Hf (space group P63/mmc), dissolved Bi by optB86b-vdW on r2SCAN geometries (remark: the same calculation in r2SCAN missed its lab check on differences between solutes) → equilibrium activation energy of diffusion by vacancies, from its most stable site 2.81 eV
Al (space group Fm-3m, No. 225), Ru impurity by RPBE on r2SCAN geometries (remark: the same calculation in r2SCAN missed its lab check on differences between solutes) → equilibrium activation energy of diffusion by vacancies, from its most stable site 2.40 eV
W (space group Im-3m, No. 229), Y impurity by r2SCAN (remark: this method missed its lab check on differences between solutes) → equilibrium activation energy of diffusion by vacancies, from its most stable site 5.07 eV